Computed values

We ran DFT-r2SCAN on cubic Rb₂NaRhF₆ (rubidium sodium rhodium fluoride) (Fm3̄m, no. 225) and found that its constant-volume specific heat (Cv, 298 K) is 0.532 J/(g K).
We ran r²SCAN+U on monoclinic Ag1 O8 S2 V1 (C2/m, no. 12) and found that its constant-volume specific heat (Cv, 298 K) is 0.561 J/(g K).
When HgIBr (Cmc21) is calculated with r²SCAN+rVV10, the constant-volume specific heat (Cv, 298 K) is 0.180 J/(g K).
We ran r²SCAN+U on rhombohedral MgMnTi₂O₆ (magnesium manganese titanium oxide) (R3, no. 146) and found that its constant-volume specific heat (Cv, 298 K) is 0.688 J/(g K).